wurtzite GaN in No. 186, Liᵢ-Ca(Ga), charge +1, spin 1/2, about Cs symmetry, nucleus: Ga with 4 N at 1.93 to 1.95 Å, 4.6 Å from the atom with the most spin, mean of 2 alike by PBEsol on HSE06 geometries → nuclear quadrupole coupling constant (NQCC) of gallium-69 -4.38 MHz, site spin magnetisation (Voronoi-cell integration) 0.004 electrons
monoclinic Ga₂O₃, Fe(Ga), charge -1, spin 2, on the Ga site with 6 O at a mean 2.00 Å, about Cs symmetry, nucleus: Ga with 6 O at 1.89 to 2.11 Å, 3.04 Å from the atom with the most spin, mean of 2 alike by PBEsol on HSE06 geometries → nuclear quadrupole coupling constant (NQCC) of gallium-69 -6.76 MHz, site spin magnetisation (Voronoi-cell integration) -0.005 electrons